r2SCAN gives Ti impurity at the fcc Rh Σ9 (114)[1-10] symmetric tilt GB (substituting for Rh, 0.82 solute atoms per nm²) a min. Ti-Rh interatomic distance, d_min of 2.61 angstrom, a net Bader charge of the Ti solute atom of 1.57 e and a solute-induced expansion normal to the boundary (relative to the clean boundary) of 0.01 angstrom.
r2SCAN with HSE06 band edges predicts that Sr at the Ga position (SrGa) in Ga3AlP4 (No. 215) (an ordered alloy, with the pure elements as reservoirs) (remark: not converged with the cell's size; not checked against measurements) has a midgap formation energy of 1.46 eV and a favored charge state for the Fermi level at the gap center of -1 e.
B3LYP-D4/C-PCM gives the first transition state in the aqueous cleavage of the Si-C bond of Si(OH)3-CH3 (a cluster model of a low-k organosilicate) by F⁻ (no further explicit waters, etchant at 1 mol/L, associative path; at this point: Si-F forms) an interatomic distance r(Si-C) for the bond to the departing group of 1.860 angstrom, an absolute value of the imaginary frequency of 181 1/cm, an internuclear distance of the nascent Si–F bond of 2.290 angstrom and a ∠(forming bond, bond to LG) of 84 degrees.
RPBE on rescaled r2SCAN geometries predicts that one Cl atom captured by the N monovacancy in NbN (No. 187) (Cl next to 6 Nb and 8 N, including the vacancy's formation, Cl taken from Cl2 gas, removed N referred to the pure element) (remark: not checked against measurements) has an energy of solution ΔE_sol (ZPE not included) of 4.26 eV and a heat of solution with the ZPE correction calculated in r2SCAN of 4.32 eV.
PBEsol gives diffusion of O-site F via O vacancies in cubic Sc2O3 (No. 206) (path: the lowest for long-range travel, charge +3) (remark: the pair may not be bound; not checked against measurements) a barrier height for migration of 1.08 eV.
RPBE predicts that InAs (No. 216) (in compression along [100], other stresses relaxed) (remark: not checked against measurements) has an ideal compressive strength σc (first local maximum in true stress) of 5.13 GPa and an engineering compression strain ε_peak corresponding to the peak stress of 22 %.
LAK on r2SCAN geometries predicts that MgZnO2 (Pmc21) with Ge on 12.5% of the Mg sites (2.6×10²¹ cm⁻³) (ordered alloy, periodic array of neutral dopants, at the undoped r2SCAN lattice, no spin-orbit coupling) (remark: not checked against measurements; the host is distorted throughout the cell; the valence band edge is ill-defined) has a dopant-induced energy shift of the lowest-lying state split from the valence-band edge of -0.261 eV, a spectral weight in the lowest-energy level arising from valence band edge splitting of 48 %, a doping-induced shift of the second-lowest sublevel of the split valence band edge of 0.199 eV and a spectral weight of the second-lowest sublevel of the split valence band edge of 32 %.
r2SCAN+rVV10 gives the etch step CCl4(g) → CCl3 (near the surface, with no covalent bond to it) + Cl (on 1 Sn), where the CCl3 is held as a cation (CCl4 breaking its C-Cl bond) on clean rutile SnO2(110) surface (1.29 nm² cell) (remark: sensitive to the slab's thickness; the product is barely a minimum; charges from the smooth valence density) a Bader charge summed over all atoms from the incoming gas in the adsorbed-product configuration of 0.16 e.
HSE06 gives Nb on Al's site in rhombohedral LaAlO3 (R-3c) a max. stable charge state q of 2 e and a lowest value of q among the stable charge states of -1 e.
r2SCAN+rVV10 predicts that the etch step (*Si)Si(OH)3 + H2O(g) + NH3(g) → *SiH + NH3(g) + Si(OH)4(g) (H2O breaking the last Si-Si back bond, with NH3 as the proton's relay; once the site has reacted with 2 H2O) on Si(110) with a monolayer of H (one on each outermost Si atom) (1.25 nm² cell) (remark: not checked against measurements) has a total adsorption energy of the two co-adsorbed reactants (negative for exothermic adsorption) of -1.08 eV.
LDA predicts that polar orthorhombic (Pca21) Hf0.5Zr0.5O2 with Sn on 6.25% of the cation sites ((111) film at 0% biaxial strain, one quasi-random Hf15Zr15Sn2O64 cell, lowest unconstrained path found for polarization reversal in 32 formula units) (remark: not checked against measurements) has a polarisation switching barrier of 50.7 meV per formula unit.
r2SCAN with HSE06 band edges + a polaron self-interaction correction gives Sc at the Ge position (ScGe) in rutile GeO2 (remark: less sure for a partly filled d or f shell; the host's gap may be too narrow; this method missed its lab check) an acceptor ionization energy (0/1-) of 0.65 eV and a (0/1-) defect level below the bottom of the conduction band of 3.10 eV.
rev-vdW-DF2 gives the band of the rock of CH3 bonded to Si (the 2nd highest in wavenumber of 4 such; 2 modes per cell) at the reacting site after the step SiMe3(NMe2) → SiMe3* + NMe2* on bare InP(110) (1.5 nm² cell) (remark: not checked against measurements; the product may have lower forms) an infrared band strength per cell for out-of-plane polarisation of 40 km/mol.
r2SCAN+rVV10 + spin-orbit coupling predicts that Zr_Se in free-standing monolayer 2H-WSe2 (remark: such values missed their lab check) has a (1+/0) defect level above the top of the valence band of -0.20 eV, a donor ionization energy (1+/0) of 1.61 eV and an ε(+1/0) − E_vac of -5.29 eV.
HSEsol gives Lu on Hf's site next to Ti on Hf's site in monoclinic HfO2 (P21/c) (in its lowest form at each charge) (remark: the supercell may bias an open shell's anisotropy; not checked against measurements) an algebraically smallest eigenvalue of Pij, the elastic dipole tensor, in the 0 charge state (positive if the crystal expands) of -4.9 eV, an intermediate eigenvalue of the elastic dipole tensor in charge state 0 (positive for lattice expansion) of -1.5 eV and a largest eigenvalue of the defect force-dipole tensor at charge 0 (positive when the defect expands the lattice) of 3.9 eV.
PBEsol predicts that the band of the symmetric Mo-Cl stretch of Cl bonded to three Mo (mixed with the symmetric W-Cl stretch of Cl bonded to Mo and W; one mode per cell) at the reacting site before the step WCl4* → WCl3* + Cl* (earlier: WCl5 dissociates at its bond to Cl) on bare Mo(110) (1.1 nm² cell) (remark: such values missed their lab check in r2SCAN+rVV10) has a harmonic frequency ω of 303 1/cm.